First-principles data

Compound	System	Theory	Remark	C 1s core-level binding energy (CLBE, from the surface's pre-adsorption vacuum level, aligned to one measured peak) [eV]
SiO<sub>2</sub>(10-10) (α-quartz) hydroxylated with 7.6 vicinal silanols per nm²	C atom (bonded to 3 H and Al; C-Al 1.96 Å) of intact adsorbed AlMe2Cl, coverage 0.76 × 10¹⁴ cm⁻²	HSE06 ΔSCF on r²SCAN+rVV10 geometries	its lab check passed, but had no case like this	288.97
hydroxylated monoclinic HfO2(-111), with 2.3 terminal OH and 2.3 bridging OH per nm²	C atom (in C8H19N2OW; bonded to 3 H and C; one of 6 alike) of the adsorbed product of the step O-W(NtBu)2(NMe2)* + H2O → O-W(NtBu)2(OH)* + HNMe2 (earlier: W(NtBu)2(NMe2)2 binds at O-H and loses NMe2 as HNMe2), coverage 0.76 per nm²	r²SCAN ΔSCF on r²SCAN+rVV10 geometries	its lab check passed, but had no case like this; the product may have lower forms	289.79